First-principles data

At the HSE06-D3(BJ)//r²SCAN+rVV10 level, the etch step (*Ge)(*Si)(*SiCl)SiCl + HCl(g) → (*Si)(*SiCl)SiCl2 + *GeH (HCl breaking the Si-Ge back bond; Ge in place of one of the site's Si neighbours) on Si(100)-(2×1), with one Cl on each dimer atom (1.18 nm² cell) (remark: r2SCAN+rVV10 missed its lab check on barriers) shows an activation barrier relative to the adsorbed reactants of 1.73 eV, a saddle-point energy relative to the separated-reactant asymptote of 1.58 eV, a reverse activation energy of 1.22 eV and a ΔE‡_overall (maximum of Ej − Ei with state j after state i) of 1.73 eV.

At the HSE06-D3(BJ)//r²SCAN+rVV10 with a CCSD(T) cluster correction level, the etch step (*O)3SiBr + HCl(g) → (*O)2SiBrCl + *OH (HCl breaking the Si-O back bond) on α-cristobalite SiO2(101) with 4.9 single silanols per nm² (1.63 nm² cell) (remark: r2SCAN+rVV10 missed its lab check on barriers) shows an activation barrier relative to the adsorbed reactants of 1.89 eV, a saddle-point energy relative to the separated-reactant asymptote of 1.55 eV and a reverse activation energy of 0.50 eV.

At the HSE06-D3(BJ)//r²SCAN+rVV10 level, the reaction F* + H* → HF(g) (recombinative desorption) at the two atoms of one dimer (Ge-F and Ge-H) on Si(001)-(2×1) with all other surface sites capped by H (A = 2.36 nm² per surface cell) (remark: r2SCAN+rVV10 missed its lab check on barriers) shows an activation energy barrier (Ea) of 1.87 eV, a reverse barrier height with respect to the products in their adsorbed state of 0.44 eV and an overall energy barrier including desorption (largest rise from any state to a later one) of 1.87 eV.